Simulation summary

r²SCAN predicts that the calcium silver magnesium fluoride CaAg2MgF6 [P21/c] has an average Bader volume of Ag of 18.9 Å3, an average Bader volume of Ca of 11.2 Å3, an average Bader volume of Mg of 4.4 Å3 and an average Bader volume of F of 13.5 Å3. r²SCAN gives LiCaGa4 intermetallic [P-6m2] an average Bader volume of Li of 3.8 Å3, an average Bader volume of Ca of 14.0 Å3 and an average Bader volume of Ga of 24.1 Å3. r²SCAN predicts that the sodium lanthanum mercury fluoride NaLaHgF6 [P3] has an average Bader volume of Na of 8.5 Å3, an average Bader volume of La of 16.7 Å3, an average Bader volume of Hg of 16.4 Å3 and an average Bader volume of F of 13.3 Å3. r²SCAN predicts that Zr8O3N [C2/m] has an average Bader volume of Zr of 18.0 Å3, an average Bader volume of O of 11.1 Å3 and an average Bader volume of N of 12.4 Å3. r²SCAN predicts that the barium erbium ruthenium oxide Ba4ErRu3O12 [Cm] has an average Bader volume of Ba of 22.8 Å3, an average Bader volume of Er of 11.9 Å3, an average Bader volume of Ru of 10.0 Å3 and an average Bader volume of O of 13.0 Å3. r²SCAN gives Ni3Sn4 intermetallic [C2/m] an average Bader volume of Ni of 13.7 Å3 and an average Bader volume of Sn of 20.7 Å3. r2SCAN+rVV10 predicts that C10H12O3 [P-1] has an average Bader volume of C of 9.2 Å3, an average Bader volume of H of 6.0 Å3 and an average Bader volume of O of 14.8 Å3. r²SCAN predicts that Hf2Ni3Ga5 intermetallic [Cmc21] has an average Bader volume of Hf of 14.0 Å3, an average Bader volume of Ni of 14.7 Å3 and an average Bader volume of Ga of 15.0 Å3.